DFT results

PBE0-D3(BJ) predicts that gaseous InCl3(NCMe) (NCMe: acetonitrile) has a dipole moment of 9.35 D, a HOMO energy of -8.47 eV, a calculated HOMO-LUMO gap of 7.02 eV, a zero-point energy of 131.2 kJ/mol, a standard entropy at 298 K of 451 J/(mol K) and a harmonic wavenumber of the strongest infrared band of 374 cm-1.
r2SCAN gives Sb on Sn's site next to a vacancy of Sn in rutile SnO2 (space group P42/mnm) (charge -3, atom: O with 2 Sn at 1.92 to 1.95 Å, 2.2 Å from the defect) a Bader charge of O (ground state) of -1.24 e and a change in the Bader charge of O (from the perfect crystal) of 0.05 e.
LAK on r2SCAN geometries predicts that InGaZnO₄:Ti (R3m) at a doping concentration of 4.9×10²⁰ cm⁻³ (4% of Ga replaced) (Ga and Zn ordered into separate layers, periodic impurities in the neutral charge state, lattice vectors from r2SCAN before doping, SOC off) (remark: the same calculation in HSE06 missed its lab check) has a rise of the absorption edge (undoped host with as many electrons in rigid bands) of 0.766 eV, an optical effective mass (undoped host with as many electrons in rigid bands) of 0.359 m_e and a unscreened plasma energy (undoped host with as many electrons in rigid bands) of 1.37 eV.
LAK + defect scattering theory gives the Clᵢ defect in palladium monosilicide (space group Pnma) (remark: not checked against measurements; a host atom left its site as it relaxed) a residual resistivity in the dilute limit (averaged over directions) of 63.3 μΩ cm per at.%.
r2SCAN+rVV10 predicts that the reaction O-H* + Hf(MeCp)2Me2 → O-Hf(MeCp)2Me* + CH4 (Hf(MeCp)2Me2 = dimethylbis(methylcyclopentadienyl)hafnium) on amorphous WO₃ with 4.1 OH/nm² (model of the native oxide on W) (1.46 nm² surface unit cell) (remark: not checked against measurements; one patch of a glass that a learned potential made) has a reaction energy (from the separated reactants to the adsorbed products) of -2.94 eV, a reaction energy (from the separated reactants to the separated products) of -2.75 eV and a desorption energy of the gaseous product of 0.19 eV.
r2SCAN ΔSCF on HSE06 geometries gives an In atom (bonded to 6 O at 2.09 to 2.37 Å; 4.6 Å into the amorphous InGaZnO4 from the interface) in a stack of amorphous Al2O3 on amorphous InGaZnO4 (remark: atoms' shifts narrowly missed their lab check; one small model of the interface) a core-level In 3d binding-energy shift (relative to the mean line inside the amorphous InGaZnO4) of 0.22 eV.
PBE0-D3(BJ)//ωB97X-D3(BJ) predicts that the gas-phase dissociation Ir(Me-amd)(CO) → Ir(CO) + Me-amd (Me-amd: N,N'-dimethylacetamidinato) (remark: not checked against measurements) has a bond dissociation energy at 0 K of 3.50 eV.
harmonic transition-state theory on optB88-vdW//rev-vdW-DF2 predicts that the surface reaction CoH(PF₂)_ads → Co(PF₂)_ads + H_ads on CoAl(110), Al/Co termination (remark: the same calculation in rev-vdW-DF2 missed its lab check on barriers) has a log10 of the forward rate constant in s⁻¹ (200 °C) of 11.6, a log10 of the forward rate constant in s⁻¹ (300 °C) of 11.9, a log10 of the forward rate constant in s⁻¹ (400 °C) of 12.1 and a log10 of the backward rate constant in s⁻¹ (300 °C, per site at unit coverages) of 11.4.
r2SCAN gives H interstitial in 5:1:3 (In:Ga:Zn) amorphous In-Ga-Zn oxide (charge +1, as a hydroxyl whose O is bonded to Zn at 2.20 Å, In at 2.25 Å, In at 2.32 Å, In at 2.46 Å, with the next O 2.03 Å from H) (remark: a learned potential made the glass; this method's wavenumbers just missed their lab check) a harmonic O-H stretch wavenumber of 3544 cm-1, a O-H bond length of 0.975 Å and a Bader charge of H of 0.59 e.
r2SCAN ΔSCF predicts that a Ga atom (neighbours O at 1.89, 1.95, 2.04 and 2.04 Å; H at 1.58 Å; nearest metal Ga at 2.89 Å; 1.58 Å from the defect) at interstitial H (charge -1; as H on metal; nearest metals Ga at 1.6 Å, In at 2.7 Å, Zn at 2.8 Å, In at 3.1 Å and Ga at 3.5 Å) in amorphous oxide with a metal composition of In:Ga:Zn = 2:2:1 (remark: not checked against measurements; a learned potential made the glass; usually not the lowest form at this charge; includes a lasting rearrangement of the glass; without the cell's charged background, about 0.2 eV higher per unit of positive charge) has a core-level Ga 2p binding-energy shift (relative to its element's mean in the defect-free film) of -0.15 eV.
HSE06-D3(BJ)//r2SCAN+rVV10 predicts that the reaction O-H* + MoCl5 → O-MoCl4* + HCl at a full inhibitor layer of (tert-butyl)(dimethylamino)dimethylsilane (bound by SiMe2(tBu)(NMe2) + H* → SiC6H15* + C2H7N; 2.1 per nm²) on amorphous SiO2 with 4.1 OH per nm² (1.45 nm² cell) (remark: not checked against measurements; one patch of a glass that a learned potential made; the slab has a lower form) has a transition-state energy (relative to the separated reactants) of 0.54 eV, an activation barrier (from the adsorbed state) of 1.40 eV, a shift of the transition-state energy by the inhibitor (inhibited less uninhibited surface, each at its best site) of 1.05 eV, a reaction energy (from the separated reactants to the adsorbed products) of 0.27 eV and a reaction energy (from the separated reactants to the separated products) of -0.12 eV.
r2SCAN on r2SCAN+rVV10 geometries predicts that a surface Hf atom (bonded to 5 F and 3 O; 1.8 Å below the surface's top heavy atom; one of 3 alike) of F-terminated m-HfO₂(1̄11) (18.3 F nm⁻²) (remark: the surface is metastable, as it has a lower form) has a Bader charge of Hf (ground state) of 2.75 e and a Bader charge of Hf (with the core hole, counting its charge) of 2.96 e.
r2SCAN+rVV10 predicts that the reaction PH3(g) → PH2* + H* (dissociative adsorption) at neighbouring atoms of two dimers in one row (bare Ge and bare Ge) on clean Si(001)-(2×1) (surface cell area 2.36 nm²) (remark: not checked against measurements; the path was followed in a higher electronic state) has a reaction energy (from the separated reactants to the product) of -1.51 eV.
r2SCAN predicts that an O atom (bonded to 1 In, 2 Ga and 1 Zn; 3.30 Å from the defect) at an O vacancy holding two H (charge 0; as two H on metals; the missing O was bonded to 1 In and 3 Zn; nearest metals Zn at 1.9 Å, In at 2.0 Å, Zn at 2.1 Å, Zn at 2.9 Å and Zn at 3.1 Å) in underdense amorphous InGaZnO₄ of density 4.75 g/cm³ (remark: such values missed their lab check; a learned potential made the glass; the sign means little, as η is near 1) has a quadrupole coupling C_Q of ¹⁷O of -3.40 MHz and a field-gradient asymmetry η of 0.93.
harmonic transition-state theory on rev-vdW-DF2 predicts that the reaction MoCp(CO)* → Mo(Cp)* + CO* on Mo(110) (remark: this method missed its lab check on barriers) has a log10 of the backward rate constant in s⁻¹ (300 °C, per site at unit coverages) of 8.1.
r2SCAN+rVV10 predicts that the reaction SiMe3Cl → C3H8ClSi* + H* (by C-H scission, with the H going to the surface's N; SiMe3Cl = chlorotrimethylsilane) on bare TiN(100) surface (1.16 nm² surface unit cell) (remark: this method missed its lab check on barriers; its electronic state is in doubt) has an activation barrier (from the adsorbed state) of 1.07 eV and a transition-state energy (relative to the separated reactants) of 0.36 eV.
r2SCAN-D4//PBE0-D3(BJ) gives the gas-phase reaction Ba(OtBu)2 → Ba(OH)(OtBu) + Me2C=CH2 (remark: not checked against measurements) an activation enthalpy at 298 K (one step) of 247.8 kJ/mol.
RPBE on rescaled PBEsol geometries gives a (331)-oriented nickel disilicide surface (fluorite structure, unreconstructed, terrace ending in a whole Si-Ni-Si layer, vicinal to (111), third lowest-energy edge termination in PBEsol at midway chemical potentials, whose least coordinated atom is Si with 4 neighbours, with 1 more Si atom per period than the crystal and its terraces would have) (remark: not checked against measurements) a work function of 4.8 eV.
ωB97X-D3(BJ) gives the reactant complex of the gas-phase protolysis Rh(CH2CHCHCH2)Cp + HCOOH → Rh(CH2CHCHCH2)(HCOO) + CpH (spin-zero state) an entropy at 298 K and 1 bar relative to the separated reactants of -154.7 J/(mol K) and a total Hirshfeld charge on the first reactant's atoms of 0.07 e.
optB88-vdW//rev-vdW-DF2 predicts that NHNH(a) → 2 NH(a) over W(110) (remark: not checked against measurements) has a reaction energy (each species adsorbed separately) of -2.58 eV.
ωB97M-V//r2SCAN+rVV10 gives the reaction Ru(dmbd)(CO)3 → Ru(dmbd)(CO)2* + CO (neutral ligand's displacement; dmbd = 2,3-dimethylbutadiene) on hydroxylated α-Al2O3(0001), with 15.3 bridging OH per nm² (1.37 nm² cell) (remark: not checked against measurements) an activation barrier (from the adsorbed state) of 1.57 eV, a transition-state energy (relative to the separated reactants) of 0.89 eV, a reverse barrier (from the adsorbed products) of 0.77 eV and an overall barrier (largest rise from any state to a later one, desorption included) of 1.57 eV.
PBEsol predicts that Cl-for-Mo substitution at the (103)[010] symmetric tilt grain boundary in MoSi₂ with the C11b structure (0.99 nm² per solute atom) (remark: not checked against measurements) has a Rice-Wang change in the work of separation per solute atom (negative if embrittling) (solute at its most stable site on either fracture surface) of -5.39 eV.
r2SCAN+rVV10//rev-vdW-DF2 predicts that the reaction cyclo[C(CHCH2)CHCHCHCH]* → cyclo[C(CHCH)CHCHCHCH]* + H* on Ni(111) (remark: the same calculation in rev-vdW-DF2 missed its lab check) has an activation barrier from the adsorbed reactant of 0.65 eV.
ωB97M-V//ωB97X-D3(BJ) predicts that the gas-phase dissociative electron attachment e⁻ + TaCl4(OSiMe3) → TaCl4 + OSiMe3⁻ (remark: not checked against measurements) has a thermochemical threshold energy at 0 K of 1.95 eV.
r2SCAN with HSE06 band edges gives the Liᵢ defect in tetragonal zirconium(IV) oxide (remark: a lower state may be missing; a further charge may be stable) a highest stable charge of 1 e and a lowest stable charge of 0.00 e.
r2SCAN+rVV10//rev-vdW-DF2 gives H loss from cyclo[CH₂CH₂CH₂CH₂CH₂]* to the surface, giving cyclo[CH₂CH₂CH₂CH₂CH]* + H*, on Ru(0001) (remark: the same calculation in rev-vdW-DF2 missed its lab check) an activation barrier from the adsorbed reactant of 0.63 eV and an energy of the transition state relative to the gas-phase reactant of -0.16 eV.
r2SCAN gives the Ge_{Ti} defect in anatase titanium(IV) oxide (defect charge of 0) (remark: such values missed their lab check, which had only other elements) an initial-state Ti 2p binding-energy shift from the perfect crystal (mean over 2 atoms 3.0 Å from the defect's centre) of -0.03 eV, an initial-state Ti 2p binding-energy shift from the perfect crystal (mean over 2 atoms 3.1 Å from the defect's centre) of -0.02 eV and an initial-state Ti 2p binding-energy shift from the perfect crystal (mean over 4 atoms 3.7 Å from the defect's centre) of -0.01 eV.
ωB97X-D3(BJ) predicts that gaseous GeF4(NCMe)⁻ (doublet, in loosely held pieces, anion of: (acetonitrile)tetrafluorogermanium) has a Hirshfeld charge on the Ge atom of 0.37 e, a least positive Hirshfeld charge on one F atom of -0.34 e, a most positive Hirshfeld charge on one F atom of -0.29 e, a Hirshfeld spin population on the Ge atom of 0.62, a lowest Hirshfeld spin population on one F atom of 0.04 and a highest Hirshfeld spin population on one F atom of 0.15.
rev-vdW-DF2 gives 1L-WSe₂/1L-MoSe₂/1L-WSe₂ (AbA CaC AbA) (atomic planes listed from the bottom, A/B/C for anions, layers strained to share one in-plane unit cell) (remark: not checked against measurements) a lattice constant of 3.297 Å, an interlayer binding energy (per interface) of 22.46 meV/Å², an electrostatic potential step (vacuum above minus below) of 0.0 mV and an out-of-plane 2D polarization (positive upward) of 0.000 pC/m.
HSE06 predicts that the N_{O} defect in β-gallium sesquioxide (space group C2/m) (3-coordinate O site, mean O–Ga bond length 1.91 Å, spin-only moments 0 μB (charge +3) and 1 μB (charge +2), charge +3 in a higher-lying local minimum) (remark: one charge is never the lowest (negative U); a lower electronic state was found; such values missed their lab check) has an emission width at 0 K (electron capture at charge +3) of 0.60 eV.
r2SCAN gives the Fe_{Ti} defect in tetragonal barium metatitanate (remark: the perfect host is probably unstable at 0 K) a distance from the Fe atom to its nearest neighbour, O (charge 0) of 1.85 Å, a displacement of the Fe atom from the lattice site (charge 0) of 0.02 Å, a distance from the Fe atom to its nearest neighbour, O (charge -2) of 2.05 Å and a displacement of the Fe atom from the lattice site (charge -2) of 0.09 Å.
r2SCAN predicts that a V_O filled by one H in amorphous In-Zn-O, In:Zn = 1:5 (in charge state -1, with hydrogen bound to three zinc atoms (1.60, 1.79, 2.22 Å) and 2.30 Å from the nearest oxygen) (remark: a learned potential made the glass; this method's wavenumbers just missed their lab check) has a highest harmonic wavenumber of H of 1638 cm-1 and a Bader charge of H of -0.43 e.